{"compound": "Pd3Zn", "space_group": "Pmmm", "system": "on the lattice of Rh3Zn", "method": "HISS", "remark": "doubtful: the average over energy may be far from the value at the Fermi level itself, and can even change the other way", "density of electronic states g(E) within roughly 0.2 eV on either side of the Fermi level [states/eV per atom]": 0.359}
{"compound": "1T-palladium ditelluride", "method": "TPSS", "density of electronic states g(E) within roughly 0.2 eV on either side of the Fermi level [states/eV per atom]": 0.487, "average Fermi velocity [10⁵ m/s]": 6.549}
{"compound": "PtAu", "space_group": "#166", "method": "r2SCAN meta-GGA", "density of electronic states g(E) within roughly 0.2 eV on either side of the Fermi level [states/eV per atom]": 0.528, "average Fermi velocity [10⁵ m/s]": 7.045}
{"compound": "PtAu3", "space_group": "C2/m", "system": "+2.4% biaxial strain in the (001) plane, other dimensions held", "method": "r2SCAN meta-GGA", "remark": "doubtful: the average over energy may be far from the value at the Fermi level itself, and can even change the other way", "density of electronic states g(E) within roughly 0.2 eV on either side of the Fermi level [states/eV per atom]": 0.366}
{"compound": "SrScZn₂Ga₂", "space_group": "#164", "method": "r2SCAN meta-GGA", "density of electronic states g(E) within roughly 0.2 eV on either side of the Fermi level [states/eV per atom]": 0.371, "direction-averaged Drude plasma frequency [eV]": 3.890, "Drude plasma frequency for light polarized in the basal plane [eV]": 4.198, "Drude ħω_p (c-axis component) [eV]": 3.187, "directionally averaged resistivity–mean free path product [10⁻¹⁶ Ω m²]": 19.46, "in-plane ρλ product [10⁻¹⁶ Ω m²]": 16.78}
{"compound": "BaMgAl₃", "space_group": "#119", "system": "-1% [100] uniaxial strain", "method": "DFT (PBEsol)", "density of electronic states g(E) within roughly 0.2 eV on either side of the Fermi level [states/eV per atom]": 0.350, "energy relative to the unstrained structure [meV per atom]": 0.521, "σ (uniaxial, tension positive) [GPa]": -0.718}
{"compound": "FeMn", "space_group": "#221", "method": "r2SCAN+SOC", "remark": "doubtful", "density of electronic states g(E) within roughly 0.2 eV on either side of the Fermi level [states/eV per atom]": 1.668, "largest local magnetic moment (spin contribution) [μB]": 2.702, "largest magnitude of the atomic orbital moment μL [μB]": 0.036}
{"compound": "Ti2Ag3", "space_group": "C2/m", "method": "HSE06 hybrid DFT", "density of electronic states g(E) within roughly 0.2 eV on either side of the Fermi level [states/eV per atom]": 0.407, "spin polarization around the Fermi energy [%]": 33.51, "largest local magnetic moment (spin contribution) [μB]": 1.543}
{"compound": "MgHfGa2", "space_group": "P4/mmm", "method": "r2SCAN meta-GGA", "density of electronic states g(E) within roughly 0.2 eV on either side of the Fermi level [states/eV per atom]": 0.304, "average Fermi velocity [10⁵ m/s]": 7.777, "Hill shear modulus [GPa]": 62.84, "Young's modulus (Voigt–Reuss–Hill average) [GPa]": 155.1, "second-order elastic constant C11 [GPa]": 169.9, "second-order elastic constant C12 [GPa]": 46.84}
{"compound": "NiPt₄Al₅", "space_group": "#123", "method": "HSE06 hybrid DFT", "density of electronic states g(E) within roughly 0.2 eV on either side of the Fermi level [states/eV per atom]": 0.294}
{"compound": "TaSi", "space_group": "#62", "system": "-0.5% [001] uniaxial strain", "method": "r2SCAN meta-GGA", "density of electronic states g(E) within roughly 0.2 eV on either side of the Fermi level [states/eV per atom]": 0.467, "energy relative to the unstrained structure [meV per atom]": 0.424, "σ (uniaxial, tension positive) [GPa]": -1.810}
{"compound": "TiHfNiAu", "space_group": "#99", "system": "using the TiTaNiAu cell parameters", "method": "DFT (PBEsol)", "density of electronic states g(E) within roughly 0.2 eV on either side of the Fermi level [states/eV per atom]": 0.623, "average Fermi velocity [10⁵ m/s]": 3.438, "direction-averaged Drude plasma frequency [eV]": 4.065, "Drude plasma frequency for light polarized in the basal plane [eV]": 4.326, "Drude ħω_p (c-axis component) [eV]": 3.484, "directionally averaged resistivity–mean free path product [10⁻¹⁶ Ω m²]": 12.39}
{"compound": "SnSTe", "space_group": "#186", "method": "rev-vdW-DF2", "density of electronic states g(E) within roughly 0.2 eV on either side of the Fermi level [states/eV per atom]": 0.371}
{"compound": "V₂Al₃", "space_group": "#83", "system": "using the Ti₂Al₃ cell parameters", "method": "MS-B86bl", "density of electronic states g(E) within roughly 0.2 eV on either side of the Fermi level [states/eV per atom]": 0.723}
{"compound": "LaAs2", "space_group": "P21/m", "method": "HSE06 hybrid DFT", "remark": "doubtful", "density of electronic states g(E) within roughly 0.2 eV on either side of the Fermi level [states/eV per atom]": 0.292}
{"compound": "ZrV2S4Se2", "space_group": "P-3m1", "system": "-2.25% biaxial strain in the (0001) plane, other dimensions held", "method": "r2SCAN+rVV10", "density of electronic states g(E) within roughly 0.2 eV on either side of the Fermi level [states/eV per atom]": 0.327, "spin polarization around the Fermi energy [%]": 79.84, "largest local magnetic moment (spin contribution) [μB]": 1.221, "energy relative to the unstrained structure [meV per atom]": 10.47, "average in-plane stress (σxx + σyy)/2 (tensile > 0) [GPa]": -3.958}
{"compound": "TiVSi", "space_group": "#129", "method": "optB88-vdW", "density of electronic states g(E) within roughly 0.2 eV on either side of the Fermi level [states/eV per atom]": 0.560}
{"compound": "Ti2Pt3", "space_group": "C2/m", "method": "DFT (PBEsol)", "density of electronic states g(E) within roughly 0.2 eV on either side of the Fermi level [states/eV per atom]": 0.838, "Hill shear modulus [GPa]": 86.04, "Young's modulus (Voigt–Reuss–Hill average) [GPa]": 228.9, "Poisson's ratio (Hill)": 0.330, "aggregate compressional wave velocity VP [km/s]": 4.754, "S-wave velocity of the polycrystalline material [km/s]": 2.394}
{"compound": "Ti₂CGe MAX phase", "system": "+1.5% biaxial strain parallel to (101̄0)", "method": "HSE06 hybrid DFT", "density of electronic states g(E) within roughly 0.2 eV on either side of the Fermi level [states/eV per atom]": 0.302, "energy relative to the unstrained structure [meV per atom]": 7.148, "average in-plane stress (σxx + σyy)/2 (tensile > 0) [GPa]": 5.650}
{"compound": "AlSc3Ru2", "space_group": "P4/mmm", "method": "PBEsol+SOC", "density of electronic states g(E) within roughly 0.2 eV on either side of the Fermi level [states/eV per atom]": 0.510}
{"compound": "CuSnTe₂", "space_group": "#166", "method": "rSCAN", "density of electronic states g(E) within roughly 0.2 eV on either side of the Fermi level [states/eV per atom]": 0.328, "average Fermi velocity [10⁵ m/s]": 8.077}
{"compound": "D019 Ni₃In", "method": "AM05", "density of electronic states g(E) within roughly 0.2 eV on either side of the Fermi level [states/eV per atom]": 1.175, "spin polarization around the Fermi energy [%]": -34.63, "largest local magnetic moment (spin contribution) [μB]": 0.161}
{"compound": "MgPtH4", "space_group": "Immm", "method": "OFR2", "density of electronic states g(E) within roughly 0.2 eV on either side of the Fermi level [states/eV per atom]": 0.010}
{"compound": "Sr₂CuZn", "space_group": "#38", "method": "HSE06 hybrid DFT", "density of electronic states g(E) within roughly 0.2 eV on either side of the Fermi level [states/eV per atom]": 0.571, "average Fermi velocity [10⁵ m/s]": 4.950}
{"compound": "Ti4RhCu3", "space_group": "P4mm", "method": "WC", "density of electronic states g(E) within roughly 0.2 eV on either side of the Fermi level [states/eV per atom]": 0.673}
{"compound": "AgGeSb", "space_group": "#216", "method": "HSE06 hybrid DFT", "density of electronic states g(E) within roughly 0.2 eV on either side of the Fermi level [states/eV per atom]": 0.135}
{"compound": "TiTa₂Nb₂", "space_group": "#12", "method": "r2SCAN+SOC", "density of electronic states g(E) within roughly 0.2 eV on either side of the Fermi level [states/eV per atom]": 1.442}
{"compound": "TaPdCu", "space_group": "#187", "system": "using the TaNiCu cell parameters", "method": "HSE06 hybrid DFT", "density of electronic states g(E) within roughly 0.2 eV on either side of the Fermi level [states/eV per atom]": 0.485, "average Fermi velocity [10⁵ m/s]": 6.653}
{"compound": "BaLaTe₂", "space_group": "#166", "method": "HSEsol+SOC", "density of electronic states g(E) within roughly 0.2 eV on either side of the Fermi level [states/eV per atom]": 0.404, "average Fermi velocity [10⁵ m/s]": 6.329}
{"compound": "Zr3S5Te", "space_group": "P3m1", "method": "rev-vdW-DF2", "density of electronic states g(E) within roughly 0.2 eV on either side of the Fermi level [states/eV per atom]": 0.225}
{"compound": "HfVW", "space_group": "#156", "method": "HSE06 hybrid DFT", "density of electronic states g(E) within roughly 0.2 eV on either side of the Fermi level [states/eV per atom]": 0.762, "average Fermi velocity [10⁵ m/s]": 3.889}
{"compound": "TaNi", "space_group": "#129", "system": "+1.5% (001) biaxial strain, out-of-plane dimension fixed", "method": "HSE06 hybrid DFT", "density of electronic states g(E) within roughly 0.2 eV on either side of the Fermi level [states/eV per atom]": 0.419, "average Fermi velocity [10⁵ m/s]": 5.556, "energy relative to the unstrained structure [meV per atom]": 9.928, "average in-plane stress (σxx + σyy)/2 (tensile > 0) [GPa]": 7.250}